First-principles data

SrCu2Sb2 [P4/nmm]; r²SCAN; cell volume per atom: 22 A^3/atom
NbMo4 [R-3m], (01-15) surface; r²SCAN; workfunction: 4.5 eV
Sr2GeO4 (strontium orthogermanate) [P2_1/c]; G0W0 from r2SCAN; minimum vertical gap from one-shot GW before the excitonic correction: 6.59 eV
Sc5P4Se [I4/m]; phonons alone in r2SCAN, at 300 K; electron MFP at 300 K from r²SCAN: 18.1 nm
Ni5Al2Ge [Cmmm]; r²SCAN; cell volume per atom: 11 A^3/atom
Zn2SbI [I-42d]; r²SCAN; net magnetization: 0.0 μ_B/atom
InGeTe3 [P-31m]; HSE06 with spin-orbit coupling where it matters, over all directions; effective mass of electrons: 0.25 m_0
α-tungsten monoboride; GGA-PBEsol; elastic shear modulus: 217 GPa; tensile modulus: 542 GPa; vs observed: WB (β, orthorhombic Bf CrB-type, Cmcm): Young's modulus 608 GPa